1. MgScAg2 (P4/mmm), constrained to the MgYAg2 lattice: PBEsol ΘD (elastic) 245.3 K
2. LiYI4 (P2/m): PET-OMat-S+D3(BJ) (machine-learned potential) average volume per atom 36 Å^3/atom